* NaZnAlAs2 (space group I-4m2): r2SCAN meta-GGA theoretical electronic band gap 1.22 eV
* UAsP (space group P4/nmm, tetragonal): r2SCAN meta-GGA magnetic moment 0.00 μ_B/atom
* AgKCl₄ (space group I4/mcm, tetragonal): DFT (PBE) theoretical E_g^dir 0.79 eV
* CoTaB (space group P6̄2m, hexagonal): DFT (PBE) maximum atomic magnetic moment μ_max 0.74 μB, μ_0M_s 0.00 T, spin polarization ratio at the Fermi energy (absolute value) 0.0 %, lowest energy among non-FM spin configurations, referenced to FM -15 meV per magnetic atom
* Te₂Cl (space group Pnma, orthorhombic): HSEsol magnetic moment 0.00 μ_B/atom
* RbNaPbTe2 (space group I-4m2): HSEsol theoretical electronic band gap 0.81 eV
* Ti2Bi (space group I4/mmm), no spin: r2SCAN meta-GGA formation energy per atom -0.20 eV/atom
* ScBa₂AgO₄ (space group P4/mmm, tetragonal): r2SCAN meta-GGA average volume per atom 17.9 Å^3/atom
* Al₃In₅Be₄S₁₆ (space group P1̄, triclinic): r2SCANh average volume per atom 18.9 Å^3/atom
* Si3B18As8S (space group P321): r2SCAN+rVV10 bulk modulus B 63 GPa
* Ba₄O₈IH (space group Amm2, orthorhombic): r2SCAN+rVV10 magnetic moment 0.00 μ_B/atom
* LaCaSr (space group P3̄m1, trigonal): r2SCAN meta-GGA average volume per atom 45.5 Å^3/atom
* U₂TlKO₆ (space group Fm3̄m, cubic): r2SCAN meta-GGA shear modulus μ 68 GPa, elastic modulus (E) 176 GPa
* KCuH2 (space group C2/c): r2SCAN meta-GGA average volume per atom 15.8 Å^3/atom
* In₂AuMg₂ (space group Cmmm, orthorhombic): DFT (PBE) magnetic moment 0.00 μ_B/atom
* Sc₂HgSe₄ (space group Fd3̄m, cubic): r2SCAN+rVV10 shear modulus μ 19 GPa, elastic modulus (E) 53 GPa